When SrPdSn (Pnma, no. 62) is calculated with r2SCAN, the net magnetic moment μ is 0.00 μ_B/atom. We ran r²SCAN+rVV10 on CsBaGaBi2 (Ima2, no. 46) and found that its theoretical density is 6.15 g/cm³ and its atomization energy per atom is 2.88 eV per atom. When strontium superoxide (I4/mmm, no. 139) is calculated with PBE, the atomic volume is 15.8 Å³/atom. We ran r2SCAN on VCoRhSi (F-43m) and found that its formation energy per atom is -0.52 eV per atom. We ran HSE06 on KLaTc2O6 (Pmma) and found that its bandgap calculated with the HSE06 hybrid functional is 2.75 eV. We ran r2SCAN on KSc(SO4)2 (R3, no. 146) and found that its optical dielectric constant calculated with r2SCAN is 2.51. When lithium borohydride (P6_3mc, no. 186) is calculated with r2SCAN, the atomic volume is 7.9 Å³/atom. We ran r2SCAN on BaGeO2 (C2/c, no. 15) and found that its net magnetic moment μ is 0.00 μ_B/atom. We ran r²SCAN+rVV10 on ScAl(OH)6 (R3, no. 146) and found that its theoretical density is 2.70 g/cm³, its E_hull (compound itself excluded from the hull) is 3 meV atom⁻¹ and its atomization energy per atom is 4.80 eV per atom. When Co5Pt (R32, no. 155) (transition: Curie) is calculated with PBE linear response, the Weiss temperature from linear-response exchange parameters is 1859 K and the magnon band width W_mag (linear-response method) is 764 meV. We ran r2SCAN on L12 GdAl3 and found that its calculated band gap is 0.00 eV. When MoF4 (Fddd) (no spin) is calculated with r²SCAN+rVV10, the formation energy per atom is -2.44 eV per atom. When 2H delafossite AuAlO2 is calculated with r2SCAN, the atomic volume is 11.1 Å³/atom. When Sb2Te2Se (R3m, no. 160) (gap: HSE06, wavelength: 589, thickness: 500) is calculated with r²SCAN+D4 with independent particles and HSE06's gap, at 589 nm, the 589 nm refractive index is 6.14 and the birefringence at a wavelength of 589 nm is 1.905. When KLaCuO2(CO3) (P4bm, no. 100) is calculated with r2SCAN, the theoretical density is 4.72 g/cm³, the E_hull (compound itself excluded from the hull) is 33 meV atom⁻¹ and the atomization energy per atom is 5.52 eV per atom. When MgThSe3 (Pnma, no. 62) is calculated with r²SCAN+rVV10, the net magnetic moment μ is 0.00 μ_B/atom.